Within r²SCAN, an In atom (with a share of the trapped electrons; neighbours O at 2.17, 2.22 and 2.22 Å; nearest metal Zn at 3.07 Å; 1.48 Å from the defect) at an O vacancy with one H 2.6 Å away (charge -1; as H on metal; the missing O was bonded to 2 In and 1 Zn; the metals nearest to the vacant site are In at 1.5 Å, In at 1.9 Å, Zn at 3.3 Å, Zn at 3.4 Å and Zn at 3.5 Å) in low-density amorphous structure of InGaZnO4 at 5.53 grams per cubic centimetre (remark: a learned potential made the glass; the structure isn't a minimum in HSE06; metals trap two of the electrons, and in HSE06 such forms are almost never as stable as charge +1) is found to have a gain of s electrons in the atom's sphere (relative to the same atom without the defect) of 0.18.

An In atom (with a share of the trapped electrons; neighbours O at 2.05, 2.19 and 2.27 Å; nearest metal In at 2.91 Å; 1.8 Å from the defect) at an O vacancy with one H 2.5 Å away (charge -1; as H on metal; the missing O was bonded to 2 In, 1 Ga and 1 Zn; the metals nearest to the vacant site are In at 1.8 Å, In at 1.9 Å, Ga at 2.3 Å, Zn at 2.5 Å and Zn at 3.7 Å) in amorphous phase of In-Ga-Zn-O with 1:3:2 cation stoichiometry was studied in r²SCAN (remark: a learned potential made the glass; metals trap two of the electrons, and in HSE06 such forms are almost never as stable as charge +1), where its gain of s electrons in the atom's sphere (relative to the same atom without the defect) equals 0.17.

Within r²SCAN, an In atom (with a share of the trapped electrons; neighbours O at 2.06, 2.22, 2.22 and 2.25 Å; nearest metal In at 2.84 Å; 2.06 Å from the defect) at an O vacancy with one H 2.9 Å away (charge -1; as H on metal; the missing O was bonded to 2 Ga and 1 Zn; the metals nearest to the vacant site are In at 2.1 Å, In at 2.1 Å, Zn at 2.2 Å, Zn at 3.3 Å and Ga at 3.4 Å) in amorphous phase of In-Ga-Zn-O with 2:1:2 cation stoichiometry (remark: a learned potential made the glass; it may ionize in a larger cell; metals trap two of the electrons, and in HSE06 such forms are almost never as stable as charge +1; includes a lasting rearrangement of the glass) is found to have a gain of s electrons in the atom's sphere (relative to the same atom without the defect) of 0.11.

Within r²SCAN, an In atom (with a share of the trapped electrons; neighbours O at 2.10, 2.15 and 2.24 Å; nearest metal In at 2.95 Å; 3.26 Å from the defect) at interstitial H (charge -1; as a hydroxyl; nearest metals Ga at 2.3 Å, In at 2.7 Å, In at 2.8 Å, In at 2.9 Å and In at 3.1 Å) in amorphous In-Ga oxide (In:Ga = 3:1) (remark: a learned potential made the glass; metals trap two of the electrons, and in HSE06 such forms are almost never as stable as charge +1; includes a lasting rearrangement of the glass) is found to have a gain of s electrons in the atom's sphere (relative to the same atom without the defect) of 0.14.

Within r²SCAN, an In atom (with a share of the trapped electrons; neighbours O at 2.15, 2.16, 2.19, 2.39 and 2.43 Å; nearest metal In at 2.84 Å; 3.07 Å from the defect) at interstitial H (charge -1; as a hydroxyl; nearest metals Zn at 2.7 Å, In at 2.7 Å, In at 3.1 Å, Zn at 3.2 Å and Ga at 3.3 Å) in amorphous phase of In-Ga-Zn-O with 1:4:1 cation stoichiometry (remark: a learned potential made the glass; metals trap two of the electrons, and in HSE06 such forms are almost never as stable as charge +1) is found to have a gain of s electrons in the atom's sphere (relative to the same atom without the defect) of 0.06.

Within r²SCAN, a Ga atom (with a share of the trapped electrons; neighbours O at 1.85, 1.90 and 1.94 Å; nearest metal Ga at 2.67 Å; 1.68 Å from the defect) at an O vacancy (charge 0; the missing O was bonded to 2 Ga and 1 Zn; nearest metals Ga at 1.5 Å, Ga at 1.7 Å, Zn at 2.1 Å, Ga at 3.2 Å and In at 3.5 Å) in amorphous phase of In-Ga-Zn-O with 10:1:1 cation stoichiometry (remark: a learned potential made the glass; it may ionize in a larger cell) is found to have a gain of s electrons in the atom's sphere (relative to the same atom without the defect) of 0.10.

A Ga atom (with a share of the trapped electrons; neighbours O at 1.84, 1.93 and 2.10 Å; nearest metal Ga at 2.49 Å; 1.67 Å from the defect) at an O vacancy (charge 0; the missing O was bonded to 3 Ga; nearest metals Ga at 1.2 Å, Ga at 1.7 Å, Ga at 2.6 Å, Ga at 3.1 Å and Ga at 3.1 Å) in amorphous ternary oxide containing gallium and zinc in a mole ratio of 5 to 1 was studied in r²SCAN (remark: a learned potential made the glass; includes a lasting rearrangement of the glass), where its gain of s electrons in the atom's sphere (relative to the same atom without the defect) equals 0.12.

A Ga atom (with a share of the trapped electrons; neighbours O at 1.88, 1.89 and 1.96 Å; nearest metal Ga at 2.39 Å; 1.73 Å from the defect) at an O vacancy with one H 3.7 Å away (charge -1; as H on metal; the missing O was bonded to 1 Ga and 3 Zn; the metals nearest to the vacant site are Ga at 1.3 Å, Ga at 1.7 Å, Zn at 2.3 Å, Zn at 3.3 Å and Zn at 3.4 Å) in amorphous In-Ga-Zn oxide (In:Ga:Zn = 1:3:6) was studied in r²SCAN (remark: a learned potential made the glass; metals trap two of the electrons, and in HSE06 such forms are almost never as stable as charge +1), where its gain of s electrons in the atom's sphere (relative to the same atom without the defect) equals 0.11.

Within r²SCAN, an In atom (with a share of the trapped electrons; neighbours O at 2.16, 2.25, 2.25 and 2.27 Å; nearest metal In at 2.86 Å; 1.89 Å from the defect) at an O vacancy holding one H (charge -1; as H on metal; the missing O was bonded to 3 In and 1 Ga; nearest metals In at 1.9 Å, Ga at 2.1 Å, In at 2.1 Å, In at 2.6 Å and In at 3.3 Å) in amorphous ternary oxide containing indium and gallium in a mole ratio of 2 to 1 (remark: a learned potential made the glass; the structure isn't a minimum in HSE06; it may ionize in a larger cell; metals trap two of the electrons, and in HSE06 such forms are almost never as stable as charge +1) is found to have a gain of s electrons in the atom's sphere (relative to the same atom without the defect) of 0.16.

Within r²SCAN, a Ga atom (with a share of the trapped electrons; neighbours O at 1.89, 1.90 and 1.93 Å; nearest metal Ga at 2.52 Å; 4.05 Å from the defect) at an O vacancy holding one H (charge -1; as H on metal; the missing O was bonded to 3 Ga; nearest metals Ga at 2.0 Å, Ga at 2.0 Å, Ga at 2.6 Å, Ga at 2.7 Å and Ga at 3.0 Å) in a-Ga2O3 (remark: a learned potential made the glass; metals trap two of the electrons) is found to have a gain of s electrons in the atom's sphere (relative to the same atom without the defect) of 0.10.